Computed values

We ran a collision-limit estimate on r2SCAN-D4//PBE0-D3(BJ) on the gas-phase reaction GaMe2(OiPr) → GaMe(OiPr) + Me (remark: not checked against measurements) and found that its log₁₀ of the upper-bound high-pressure-limit rate coefficient in s⁻¹ at 200 °C is -13.5, its log₁₀ of the upper-bound high-pressure-limit rate coefficient in s⁻¹ at 300 °C is -8.0 and its log₁₀ of the upper-bound high-pressure-limit rate coefficient in s⁻¹ at 400 °C is -4.1.
When Na on Ga's site in zinc-blende GaAs (F-43m) (charge -2, no free-carrier scattering, 1e20 defects/cm³) is calculated with r2SCAN + T-matrix and Boltzmann transport (remark: this method missed its lab check on dopants that give free carriers; the defect's scattering is probably a little low), the relative decrease in lattice thermal conductivity κ_L at 300 K is 54 % and the extra thermal resistivity at T = 300 K is 28 m K/kW.
We ran transition-state theory on rev-vdW-DF2//r2SCAN+rVV10 on the reaction O-H* + MoOCl4 → O-MoOCl3* + HCl at a full inhibitor layer of ethanol (bound by EtOH + OH* → C2H5O* + H2O; 3.4 per nm²) on OH-terminated amorphous SiO2 (4.1 OH nm⁻²) (1.45 nm² cell, gas at 10 Pa) (remark: not checked against measurements; one patch of a glass that a learned potential made; the slab has a lower form; with estimated vibrations) and found that its log10 of the forward rate constant from the adsorbed state (s⁻¹) at 400 °C is -1.1.
When the reaction Ru(acac)2(CO)2* → Ru(CH3C(O)CC(CH3)O)(acac)(CO)2* + H* on Al-terminated RuAl(100) (acac: acetylacetonate) is calculated with rev-vdW-DF2 (remark: this method puts whole depositions too far uphill; a bond is so stretched that an adsorbate may be little more than its pieces), the reaction energy with each species adsorbed separately is -0.75 eV.
When an In atom (neighbours O at 2.12, 2.13, 2.14, 2.17, 2.28 and 2.32 Å; nearest metal In at 3.05 Å; 2.68 Å from the defect) at interstitial H (charge +1; as a hydroxyl; nearest metals In at 2.6 Å, Zn at 2.7 Å, In at 2.7 Å, Ga at 2.7 Å and In at 2.8 Å) in a-InGaZnO (In:Ga:Zn = 3:1:1) is calculated with HSE06 on r2SCAN geometries (remark: such values missed their lab check, which had only other elements; a learned potential made the glass), the quadrupole coupling constant C_Q of ¹¹⁵In is 255 MHz and the EFG asymmetry parameter η is 0.39.
We ran PBEsol ΔSCF on r2SCAN+rVV10 geometries on a B atom (bonded to 4 H and B; one of 2 alike) of intact adsorbed B2H6 on bare monoclinic HfO2(-111) (coverage 0.76 per nm²) (remark: not checked against measurements; at best metastable, as a reacted form is lower) and found that its B 1s BE shift (reference: B attached to B and 4 H in B2H6 vapor) is -0.87 eV.
We ran rev-vdW-DF2 on Cl adsorbed on Al/Ir-terminated IrAl(110) (2.0 Cl atoms/nm², most stable site) and found that its z(Cl) − z(top atoms of clean surface) is 1.87 Å, its r(Cl–nearest Ir) is 2.50 Å, its r(Cl–nearest Al) is 2.58 Å and its q_Bader(Cl) is -0.65 e.
We ran HSE06 hybrid DFT on a Zr atom occupying an Al lattice site in wurtzite AlN (net spin 0 μB at charge +1 and 1 μB at charge 0) (remark: such values missed their lab check) and found that its spectral width of the emission at T = 0 K (h⁺ capture, initial q = 0) is 0.50 eV.
When [Ag(C2H4NO2)(H2O)3] (solvent: water) (distorted seesaw, singlet, ligand bound by 1 amine N; ligand, in any protonation state: glycinate) is calculated with B3LYP-D4/C-PCM with no outer waters, the bond length r(O-H) at the H bearing the most positive charge is 0.972 Å, the zero point energy E_ZP is 369.8 kJ mol⁻¹ and the Ag coordination number is 4.
We ran r2SCAN+rVV10 on m-ZrO2 (space group P21/c) with substitutional Al at 6.25% and Si at 3.12% of cation sites plus charge-compensating vacancies at 1.56% of O sites (stress-free, one quasi-random Zr29Al2SiO63 cell) (remark: the monoclinic phase is strongly distorted) and found that its calculated density is 5.586 g/cm^3 and its effective polar phonon frequency ω_eff is 350 cm-1.
When Ni on Mo(110) in pseudomorphic registry (2 monolayers) is calculated with r2SCAN+rVV10, the workfunction is 4.26 eV, the shortest interfacial bond length to substrate Mo is 2.48 Å, the net Bader charge per atom of the first layer is -0.26 e, the abs(m_s) per atom in the topmost layer, Hirshfeld partitioning is 1.04 μ_B and the top-layer d-band center, ε_d − E_F is -1.88 eV.
When the anatase polymorph of TiO2 with substitution of 1 Ti by W and 2 O by N in every 8 formula units (lowest arrangement found, stress-free) is calculated with DFT-LDA (remark: the same calculation in r2SCAN+rVV10 missed its lab check; these methods wrongly put other TiO2 phases below rutile), the ΔE vs. rutile is -44.9 meV per formula unit.
When the complex formed by a Zn substitutional and an interstitial Fe atom in Si-I (charge 0, spin 2, about Cs symmetry, nucleus: Si with 3 Si at 2.34 to 2.35 Å, 1 Zn at 2.43 Å and 1 Fe at 2.74 Å, 2.74 Å from the atom with the most spin) is calculated with HSE06 hybrid DFT (remark: the isotropic part lacks core polarization), the eigenvalue of A(²⁹Si) closest to zero is -12.4 MHz, the ²⁹Si A-tensor principal component of second-largest magnitude is -12.9 MHz and the ²⁹Si principal hyperfine coupling constant of largest magnitude is -16.9 MHz.
When C adsorbed on Co/Si-terminated CoSi2(110) (1.2 C atoms/nm², most stable site) is calculated with rev-vdW-DF2, the frozen-host frequency of the lowest-lying of the three vibrational modes of the carbon atom is 442 cm-1, the wavenumber ν̃ of the second highest of three localised carbon vibrations in a static lattice is 514 cm-1 and the largest of the three carbon vibration frequencies in the rigid-lattice approximation is 792 cm-1.
When decomposition of surface-bound CCCCC to CCC* and C2* on Ru/Si-terminated CsCl-type RuSi (110) is calculated with harmonic transition-state theory on rev-vdW-DF2 (remark: this method missed its lab check on barriers; the surface itself rearranges), the log10(k_f/s⁻¹) at 200 °C is -4.0, the log10(k_f/s⁻¹) at 300 °C is -1.2, the log10(k_f/s⁻¹) at 400 °C is 0.8 and the log10 of the reverse rate constant in s⁻¹ at 300 °C, per site at unit coverages is 2.2.
When a single N2 molecule on suspended graphene with one H-terminated nanopore (ten atoms of two adjacent rings missing, one H on each of 8 rim atoms) is calculated with RPBE-D3(0) on r2SCAN+rVV10 geometries (remark: r2SCAN+rVV10 missed its lab check on the few such cases measured; partly strain, at r2SCAN+rVV10's lattice constant; only a gas that has settled in a well meets a barrier), the ΔE (free gas → permeation TS) is -0.012 eV.